Relaxed structures from a DFT study of pyridine adsorbed on Pt(111), with a quarter layer of O in fcc hollows (2×2)

They can include metastable forms and reference structures, such as a clean host or a free molecule. Learned potentials proposed many of the starting structures, and made any amorphous part.

A slab (C5H5NO4Pt64), relaxed in r2SCAN+rVV10 with the first 32 atoms held:
79
Lattice="11.1024 0 0 -5.5512 9.615 0 0 0 29" pbc="T T F"
Pt 0 1.603 5
Pt 2.776 1.603 5
Pt 5.551 1.603 5
Pt 8.327 1.603 5
Pt -1.388 4.006 5
Pt 1.388 4.006 5
Pt 4.163 4.006 5
Pt 6.939 4.006 5
Pt -2.776 6.41 5
Pt 0 6.41 5
Pt 2.776 6.41 5
Pt 5.551 6.41 5
Pt -4.163 8.814 5
Pt -1.388 8.814 5
Pt 1.388 8.814 5
Pt 4.163 8.814 5
Pt 1.388 0.801 7.266
Pt 4.163 0.801 7.266
Pt 6.939 0.801 7.266
Pt 9.715 0.801 7.266
Pt 0 3.205 7.266
Pt 2.776 3.205 7.266
Pt 5.551 3.205 7.266
Pt 8.327 3.205 7.266
Pt -1.388 5.609 7.266
Pt 1.388 5.609 7.266
Pt 4.163 5.609 7.266
Pt 6.939 5.609 7.266
Pt -2.776 8.012 7.266
Pt 0 8.012 7.266
Pt 2.776 8.012 7.266
Pt 5.551 8.012 7.266
Pt -1.348 2.368 9.482
Pt 4.208 2.377 9.492
Pt -2.746 4.787 9.505
Pt 0.049 4.782 9.476
Pt 2.809 4.799 9.504
Pt 5.592 4.789 9.499
Pt -4.13 7.186 9.497
Pt 1.433 7.212 9.535
Pt -5.53 9.594 9.5
Pt -2.735 9.597 9.486
Pt 0.051 9.588 9.541
Pt 2.793 9.576 9.546
Pt 1.44 2.381 9.611
Pt 6.976 2.386 9.62
Pt -1.357 7.185 9.611
Pt 4.206 7.185 9.627
Pt -1.326 3.968 11.717
Pt 4.226 3.976 11.737
Pt -4.108 8.779 11.729
Pt 0.126 1.609 11.84
Pt 2.791 1.6 11.841
Pt 8.348 1.621 11.811
Pt -0.001 6.374 11.783
Pt -1.359 8.73 11.83
Pt 5.648 1.615 11.862
Pt 1.45 3.912 11.854
Pt 6.99 3.924 11.87
Pt -2.682 6.406 11.862
Pt 2.882 6.402 11.873
Pt 5.559 6.406 11.857
Pt 4.227 8.726 11.865
Pt 1.431 8.779 11.95
O 4.218 0.764 13.005
O 9.804 0.789 12.986
O 1.436 5.565 12.996
O 6.996 5.578 13.018
H -0.118 7.251 14.083
N 1.275 8.784 14.061
H 8.196 0.704 14.274
C 0.424 7.957 14.697
C 7.511 0.06 14.802
C 0.233 7.995 16.066
C 7.365 0.151 16.174
H -0.469 7.302 16.51
H 7.944 0.893 16.707
C 0.935 8.917 16.826
H 0.8 8.971 17.899

A slab (C5H5NO4Pt64), relaxed in r2SCAN+rVV10 with the first 32 atoms held:
79
Lattice="11.1024 0 0 -5.5512 9.615 0 0 0 29" pbc="T T F"
Pt 0 1.603 5
Pt 2.776 1.603 5
Pt 5.551 1.603 5
Pt 8.327 1.603 5
Pt -1.388 4.006 5
Pt 1.388 4.006 5
Pt 4.163 4.006 5
Pt 6.939 4.006 5
Pt -2.776 6.41 5
Pt 0 6.41 5
Pt 2.776 6.41 5
Pt 5.551 6.41 5
Pt -4.163 8.814 5
Pt -1.388 8.814 5
Pt 1.388 8.814 5
Pt 4.163 8.814 5
Pt 1.388 0.801 7.266
Pt 4.163 0.801 7.266
Pt 6.939 0.801 7.266
Pt 9.715 0.801 7.266
Pt 0 3.205 7.266
Pt 2.776 3.205 7.266
Pt 5.551 3.205 7.266
Pt 8.327 3.205 7.266
Pt -1.388 5.609 7.266
Pt 1.388 5.609 7.266
Pt 4.163 5.609 7.266
Pt 6.939 5.609 7.266
Pt -2.776 8.012 7.266
Pt 0 8.012 7.266
Pt 2.776 8.012 7.266
Pt 5.551 8.012 7.266
Pt -1.356 2.368 9.487
Pt 4.211 2.378 9.494
Pt -2.748 4.787 9.505
Pt 0.046 4.784 9.479
Pt 2.809 4.799 9.503
Pt 5.593 4.787 9.5
Pt -4.13 7.187 9.496
Pt 1.432 7.211 9.533
Pt -5.531 9.6 9.495
Pt -2.738 9.604 9.48
Pt 0.052 9.59 9.541
Pt 1.439 2.39 9.609
Pt 6.977 2.385 9.627
Pt -1.356 7.184 9.609
Pt 4.206 7.184 9.624
Pt 2.79 9.58 9.551
Pt -1.33 3.972 11.72
Pt 4.226 3.981 11.739
Pt -4.111 8.786 11.724
Pt 0.128 1.621 11.833
Pt 2.787 1.611 11.839
Pt 8.336 1.62 11.841
Pt -0.003 6.381 11.794
Pt -1.367 8.742 11.805
Pt 4.233 8.733 11.844
Pt 5.646 1.616 11.872
Pt 1.447 3.926 11.858
Pt 6.989 3.926 11.876
Pt -2.684 6.41 11.859
Pt 2.882 6.405 11.87
Pt 5.559 6.408 11.856
Pt 1.431 8.776 11.953
O 4.21 0.769 13.002
O 9.81 0.799 12.98
O 1.434 5.58 13.004
O 6.995 5.584 13.019
H -0.518 7.69 14.03
N 1.307 8.669 14.062
H 8.663 0.033 14.328
C 0.261 8.08 14.672
C 2.287 9.171 14.834
C 0.167 7.97 16.047
C 2.255 9.092 16.215
H -0.702 7.484 16.469
C 1.182 8.479 16.841
H 3.078 9.514 16.776
H 1.137 8.401 17.92

A slab (C5H5NO4Pt64), relaxed in r2SCAN+rVV10 with the first 32 atoms held:
79
Lattice="11.1024 0 0 -5.5512 9.615 0 0 0 29" pbc="T T F"
Pt 0 1.603 5
Pt 2.776 1.603 5
Pt 5.551 1.603 5
Pt 8.327 1.603 5
Pt -1.388 4.006 5
Pt 1.388 4.006 5
Pt 4.163 4.006 5
Pt 6.939 4.006 5
Pt -2.776 6.41 5
Pt 0 6.41 5
Pt 2.776 6.41 5
Pt 5.551 6.41 5
Pt -4.163 8.814 5
Pt -1.388 8.814 5
Pt 1.388 8.814 5
Pt 4.163 8.814 5
Pt 1.388 0.801 7.266
Pt 4.163 0.801 7.266
Pt 6.939 0.801 7.266
Pt 9.715 0.801 7.266
Pt 0 3.205 7.266
Pt 2.776 3.205 7.266
Pt 5.551 3.205 7.266
Pt 8.327 3.205 7.266
Pt -1.388 5.609 7.266
Pt 1.388 5.609 7.266
Pt 4.163 5.609 7.266
Pt 6.939 5.609 7.266
Pt -2.776 8.012 7.266
Pt 0 8.012 7.266
Pt 2.776 8.012 7.266
Pt 5.551 8.012 7.266
Pt -1.353 2.367 9.485
Pt 4.21 2.378 9.494
Pt -2.747 4.787 9.505
Pt 0.048 4.783 9.477
Pt 2.81 4.8 9.504
Pt 5.593 4.788 9.5
Pt -4.13 7.187 9.497
Pt 1.433 7.212 9.534
Pt -5.531 9.598 9.497
Pt -2.737 9.601 9.482
Pt 0.052 9.59 9.54
Pt 1.44 2.387 9.61
Pt 6.977 2.385 9.624
Pt -1.356 7.184 9.609
Pt 4.206 7.184 9.626
Pt 2.791 9.578 9.55
Pt -1.328 3.97 11.718
Pt 4.228 3.979 11.739
Pt -4.109 8.784 11.726
Pt 0.129 1.618 11.833
Pt 2.79 1.607 11.839
Pt 8.341 1.621 11.83
Pt -0.001 6.378 11.788
Pt -1.363 8.738 11.812
Pt 5.648 1.615 11.869
Pt 1.45 3.921 11.856
Pt 6.99 3.925 11.874
Pt -2.683 6.409 11.86
Pt 2.882 6.404 11.873
Pt 5.559 6.407 11.856
Pt 4.23 8.729 11.854
Pt 1.432 8.776 11.953
O 4.214 0.766 13.003
O 9.811 0.796 12.981
O 1.434 5.574 13.001
O 6.996 5.582 13.019
H -0.413 7.528 14.034
N 1.282 8.718 14.063
H 8.514 0.284 14.326
C 0.285 8.051 14.675
C 2.167 9.377 14.833
C 0.142 8.024 16.049
C 2.079 9.389 16.214
H -0.684 7.468 16.473
H 8.375 0.325 16.774
C 1.051 8.705 16.842
H 0.961 8.702 17.921

A slab (C5H5NO4Pt64), relaxed in r2SCAN+rVV10 with the first 32 atoms held:
79
Lattice="11.1024 0 0 -5.5512 9.615 0 0 0 29" pbc="T T F"
Pt 0 1.603 5
Pt 2.776 1.603 5
Pt 5.551 1.603 5
Pt 8.327 1.603 5
Pt -1.388 4.006 5
Pt 1.388 4.006 5
Pt 4.163 4.006 5
Pt 6.939 4.006 5
Pt -2.776 6.41 5
Pt 0 6.41 5
Pt 2.776 6.41 5
Pt 5.551 6.41 5
Pt -4.163 8.814 5
Pt -1.388 8.814 5
Pt 1.388 8.814 5
Pt 4.163 8.814 5
Pt 1.388 0.801 7.266
Pt 4.163 0.801 7.266
Pt 6.939 0.801 7.266
Pt 9.715 0.801 7.266
Pt 0 3.205 7.266
Pt 2.776 3.205 7.266
Pt 5.551 3.205 7.266
Pt 8.327 3.205 7.266
Pt -1.388 5.609 7.266
Pt 1.388 5.609 7.266
Pt 4.163 5.609 7.266
Pt 6.939 5.609 7.266
Pt -2.776 8.012 7.266
Pt 0 8.012 7.266
Pt 2.776 8.012 7.266
Pt 5.551 8.012 7.266
Pt -1.346 2.376 9.492
Pt 4.197 2.381 9.483
Pt -2.745 4.782 9.508
Pt 0.032 4.802 9.5
Pt 2.796 4.829 9.536
Pt 5.588 4.781 9.496
Pt -4.112 7.186 9.492
Pt -5.513 9.597 9.494
Pt -2.712 9.59 9.499
Pt 2.796 9.574 9.521
Pt 1.432 2.355 9.572
Pt 6.981 2.377 9.61
Pt -1.364 7.194 9.612
Pt 1.401 7.194 9.556
Pt 4.222 7.199 9.599
Pt 0.059 9.572 9.557
Pt -1.321 3.962 11.75
Pt 4.199 3.969 11.742
Pt -4.1 8.79 11.735
Pt 2.762 1.617 11.835
Pt 5.635 1.602 11.823
Pt 8.338 1.597 11.826
Pt 1.428 3.987 11.804
Pt -2.679 6.406 11.841
Pt 5.563 6.405 11.799
Pt 4.249 8.735 11.796
Pt 0.125 1.636 11.868
Pt 6.984 3.911 11.866
Pt 0.035 6.316 11.933
Pt 2.791 6.325 11.869
Pt -1.349 8.707 11.851
Pt 1.461 8.722 11.917
O 4.207 0.772 12.989
O 9.785 0.769 12.978
O 6.984 5.567 12.999
H 0.039 6.124 13.463
O 2.818 6.541 13.898
N 1.699 8.598 13.969
H 6.292 0.797 14.223
C 2.332 7.54 14.553
C 1.232 9.605 14.748
C 2.479 7.514 15.961
C 6.91 0.003 16.111
H 2.987 6.657 16.38
H 6.516 0.839 16.671
C 2.001 8.541 16.729
H 2.122 8.514 17.805

A slab (C5H5NO4Pt64), relaxed in rev-vdW-DF2 with the first 32 atoms held:
79
Lattice="11.1835 0 0 -5.5917 9.6852 0 0 0 29.2117" pbc="T T F"
Pt 0 1.615 5.037
Pt 2.796 1.615 5.037
Pt 5.591 1.615 5.037
Pt 8.388 1.615 5.037
Pt -1.398 4.035 5.037
Pt 1.398 4.035 5.037
Pt 4.193 4.035 5.037
Pt 6.99 4.035 5.037
Pt -2.796 6.457 5.037
Pt 0 6.457 5.037
Pt 2.796 6.457 5.037
Pt 5.592 6.457 5.037
Pt -4.193 8.878 5.037
Pt -1.398 8.878 5.037
Pt 1.398 8.878 5.037
Pt 4.193 8.878 5.037
Pt 1.398 0.807 7.319
Pt 4.193 0.807 7.319
Pt 6.99 0.807 7.319
Pt 9.786 0.807 7.319
Pt 0 3.228 7.319
Pt 2.796 3.228 7.319
Pt 5.592 3.228 7.319
Pt 8.388 3.228 7.319
Pt -1.398 5.65 7.319
Pt 1.398 5.65 7.319
Pt 4.193 5.65 7.319
Pt 6.99 5.65 7.319
Pt -2.796 8.07 7.319
Pt 0 8.07 7.319
Pt 2.796 8.07 7.319
Pt 5.592 8.07 7.319
Pt -1.361 2.396 9.546
Pt 4.217 2.398 9.549
Pt -2.772 4.832 9.572
Pt 0.041 4.833 9.552
Pt 2.813 4.836 9.564
Pt 5.622 4.83 9.563
Pt -4.165 7.241 9.567
Pt 1.429 7.272 9.615
Pt -5.576 9.664 9.571
Pt -2.758 9.663 9.561
Pt 0.041 9.656 9.607
Pt 2.81 9.651 9.602
Pt 1.43 2.389 9.68
Pt 7.02 2.411 9.676
Pt -1.372 7.245 9.69
Pt 4.23 7.246 9.693
Pt -1.347 4.006 11.799
Pt 4.236 4.009 11.806
Pt -4.149 8.842 11.818
Pt 0.093 1.608 11.937
Pt 2.79 1.605 11.923
Pt 5.659 1.634 11.89
Pt 8.405 1.636 11.87
Pt 1.439 3.924 11.916
Pt 7.027 3.962 11.939
Pt -0.018 6.439 11.906
Pt 2.891 6.445 11.93
Pt 5.589 6.456 11.938
Pt -1.37 8.794 11.946
Pt -2.712 6.458 11.953
Pt 4.242 8.795 11.953
Pt 1.443 8.861 12.039
O 4.241 0.784 13.099
O 9.83 0.788 13.098
O 1.442 5.576 13.077
O 7.033 5.618 13.114
H 7.195 1.401 14.135
N 1.409 9.012 14.168
H 1.219 6.954 14.434
C 7.077 0.53 14.78
C 1.267 7.914 14.941
C 7.007 0.671 16.159
C 1.191 7.988 16.327
H 7.072 1.672 16.585
H 1.075 7.063 16.892
C 1.263 9.227 16.956
H 1.202 9.309 18.041

A slab (C5H5NO4Pt64), relaxed in vdW-DF2 with the first 32 atoms held:
79
Lattice="11.6431 0 0 -5.8215 10.0832 0 0 0 30.4123" pbc="T T F"
Pt 0 1.681 5.244
Pt 2.911 1.681 5.244
Pt 5.821 1.681 5.244
Pt 8.732 1.681 5.244
Pt -1.456 4.201 5.244
Pt 1.456 4.201 5.244
Pt 4.366 4.201 5.244
Pt 7.277 4.201 5.244
Pt -2.911 6.722 5.244
Pt 0 6.722 5.244
Pt 2.911 6.722 5.244
Pt 5.821 6.722 5.244
Pt -4.366 9.243 5.244
Pt -1.456 9.243 5.244
Pt 1.456 9.243 5.244
Pt 4.366 9.243 5.244
Pt 1.456 0.84 7.62
Pt 4.366 0.84 7.62
Pt 7.277 0.84 7.62
Pt 10.188 0.84 7.62
Pt 0 3.361 7.62
Pt 2.911 3.361 7.62
Pt 5.821 3.361 7.62
Pt 8.732 3.361 7.62
Pt -1.456 5.882 7.62
Pt 1.456 5.882 7.62
Pt 4.366 5.882 7.62
Pt 7.277 5.882 7.62
Pt -2.911 8.402 7.62
Pt 0 8.402 7.62
Pt 2.911 8.402 7.62
Pt 5.821 8.402 7.62
Pt -1.405 2.481 9.932
Pt 4.398 2.484 9.938
Pt 0.058 5.029 9.939
Pt -2.878 5.025 9.966
Pt 2.931 5.031 9.957
Pt 5.862 5.023 9.954
Pt -4.326 7.532 9.96
Pt 1.498 7.569 10.019
Pt 0.054 10.042 10.009
Pt 2.932 10.034 10.002
Pt -5.801 10.057 9.967
Pt -2.856 10.055 9.954
Pt 1.502 2.474 10.072
Pt 7.32 2.503 10.063
Pt -1.422 7.535 10.077
Pt 4.423 7.535 10.081
Pt -1.378 4.155 12.271
Pt 4.428 4.156 12.281
Pt -4.296 9.193 12.298
Pt 5.941 1.705 12.395
Pt 8.741 1.71 12.368
Pt 1.518 4.031 12.449
Pt -0.039 6.7 12.414
Pt 3.072 6.703 12.444
Pt 0.149 1.676 12.471
Pt 2.892 1.673 12.458
Pt 7.334 4.078 12.463
Pt -2.776 6.726 12.482
Pt 5.811 6.724 12.468
Pt -1.405 9.103 12.473
Pt 4.441 9.103 12.484
Pt 1.533 9.189 12.543
O 4.445 0.801 13.531
O 10.242 0.81 13.527
O 1.517 5.804 13.499
O 7.342 5.833 13.558
H 7.489 1.296 14.795
N 1.519 9.305 14.781
H 1.38 7.24 15.017
C 7.415 0.419 15.417
C 1.431 8.182 15.538
C 7.4 0.529 16.805
C 1.412 8.226 16.931
H 7.461 1.512 17.252
H 1.342 7.298 17.481
C 1.485 9.458 17.582
H 1.471 9.517 18.663

A slab (C5H5NO4Pt64), relaxed in rev-vdW-DF2 with the first 32 atoms held:
79
Lattice="11.1835 0 0 -5.5917 9.6852 0 0 0 29.2117" pbc="T T F"
Pt 0 1.615 5.037
Pt 2.796 1.615 5.037
Pt 5.591 1.615 5.037
Pt 8.388 1.615 5.037
Pt -1.398 4.035 5.037
Pt 1.398 4.035 5.037
Pt 4.193 4.035 5.037
Pt 6.99 4.035 5.037
Pt -2.796 6.457 5.037
Pt 0 6.457 5.037
Pt 2.796 6.457 5.037
Pt 5.592 6.457 5.037
Pt -4.193 8.878 5.037
Pt -1.398 8.878 5.037
Pt 1.398 8.878 5.037
Pt 4.193 8.878 5.037
Pt 1.398 0.807 7.319
Pt 4.193 0.807 7.319
Pt 6.99 0.807 7.319
Pt 9.786 0.807 7.319
Pt 0 3.228 7.319
Pt 2.796 3.228 7.319
Pt 5.592 3.228 7.319
Pt 8.388 3.228 7.319
Pt -1.398 5.65 7.319
Pt 1.398 5.65 7.319
Pt 4.193 5.65 7.319
Pt 6.99 5.65 7.319
Pt -2.796 8.07 7.319
Pt 0 8.07 7.319
Pt 2.796 8.07 7.319
Pt 5.592 8.07 7.319
Pt -1.365 2.397 9.56
Pt 1.434 2.378 9.641
Pt 4.22 2.402 9.551
Pt -2.773 4.822 9.575
Pt 0.026 4.838 9.566
Pt 5.622 4.82 9.564
Pt 2.809 4.866 9.602
Pt -4.151 7.243 9.56
Pt 1.405 7.25 9.622
Pt 0.052 9.647 9.622
Pt -5.561 9.672 9.561
Pt -2.742 9.666 9.565
Pt 2.808 9.65 9.589
Pt 7.024 2.399 9.678
Pt -1.382 7.25 9.675
Pt 4.242 7.255 9.665
Pt -1.339 3.999 11.83
Pt 4.217 4.005 11.823
Pt -4.14 8.86 11.815
Pt 2.774 1.633 11.918
Pt 5.665 1.618 11.902
Pt 8.39 1.616 11.909
Pt 0.114 1.651 11.947
Pt 7.024 3.947 11.946
Pt 1.428 4.021 11.885
Pt 2.806 6.379 11.947
Pt -2.71 6.458 11.922
Pt 5.595 6.456 11.883
Pt -1.368 8.78 11.926
Pt 4.27 8.806 11.878
Pt 0.025 6.369 12.001
Pt 1.464 8.79 11.998
O 4.229 0.781 13.083
O 9.848 0.779 13.074
O 7.027 5.612 13.095
H 0.02 6.173 13.548
O 2.822 6.59 13.995
N 1.689 8.656 14.067
H 6.31 0.792 14.327
C 2.321 7.59 14.654
C 1.208 9.659 14.852
C 2.452 7.553 16.068
C 1.32 9.66 16.224
H 2.961 6.687 16.489
H 6.506 0.811 16.79
C 1.96 8.576 16.844
H 2.069 8.54 17.928

A slab (C5H5NO4Pt64), relaxed in vdW-DF2 with the first 32 atoms held:
79
Lattice="11.6431 0 0 -5.8215 10.0832 0 0 0 30.4123" pbc="T T F"
Pt 0 1.681 5.244
Pt 2.911 1.681 5.244
Pt 5.821 1.681 5.244
Pt 8.732 1.681 5.244
Pt -1.456 4.201 5.244
Pt 1.456 4.201 5.244
Pt 4.366 4.201 5.244
Pt 7.277 4.201 5.244
Pt -2.911 6.722 5.244
Pt 0 6.722 5.244
Pt 2.911 6.722 5.244
Pt 5.821 6.722 5.244
Pt -4.366 9.243 5.244
Pt -1.456 9.243 5.244
Pt 1.456 9.243 5.244
Pt 4.366 9.243 5.244
Pt 1.456 0.84 7.62
Pt 4.366 0.84 7.62
Pt 7.277 0.84 7.62
Pt 10.188 0.84 7.62
Pt 0 3.361 7.62
Pt 2.911 3.361 7.62
Pt 5.821 3.361 7.62
Pt 8.732 3.361 7.62
Pt -1.456 5.882 7.62
Pt 1.456 5.882 7.62
Pt 4.366 5.882 7.62
Pt 7.277 5.882 7.62
Pt -2.911 8.402 7.62
Pt 0 8.402 7.62
Pt 2.911 8.402 7.62
Pt 5.821 8.402 7.62
Pt 4.397 2.49 9.94
Pt -4.308 7.537 9.947
Pt -5.786 10.069 9.948
Pt -1.415 2.479 9.951
Pt 1.504 2.474 10.027
Pt -2.886 5.009 9.969
Pt 0.028 5.038 9.954
Pt 5.862 5.01 9.953
Pt 2.926 5.09 10.017
Pt 1.454 7.553 10.024
Pt 0.06 10.035 10.028
Pt 2.919 10.033 9.988
Pt -2.839 10.063 9.955
Pt 7.32 2.489 10.064
Pt -1.427 7.532 10.083
Pt 4.426 7.546 10.054
Pt -1.394 4.132 12.309
Pt 4.417 4.138 12.302
Pt -4.29 9.233 12.29
Pt 5.949 1.678 12.408
Pt 8.709 1.669 12.424
Pt 1.491 4.163 12.377
Pt -2.788 6.722 12.425
Pt 5.814 6.726 12.37
Pt -1.419 9.085 12.43
Pt 4.478 9.126 12.354
Pt 0.166 1.748 12.501
Pt 2.863 1.718 12.466
Pt 7.324 4.046 12.493
Pt 2.924 6.576 12.459
Pt 1.548 9.081 12.511
Pt 0.03 6.58 12.553
O 4.427 0.794 13.506
O 10.264 0.79 13.494
O 7.321 5.827 13.524
H 0.029 6.407 14.112
O 3.005 6.912 14.56
N 1.754 8.922 14.653
H 6.475 0.582 14.94
C 2.434 7.873 15.236
C 1.187 9.88 15.451
C 2.541 7.82 16.658
C 1.274 9.858 16.827
H 3.082 6.984 17.077
H 6.629 0.562 17.401
C 1.973 8.8 17.441
H 2.06 8.752 18.519
